DFT results

[HSE06@PBE] (11-20) Be3MgO4 surface (P3m1), d_slab = 7.2 Å: ionization energy = 7.3 eV